formula & space group & functional & ΔH_f [eV atom⁻¹] \\
\hline
Ba2PtAu & Amm2 & r2SCAN & -0.83 \\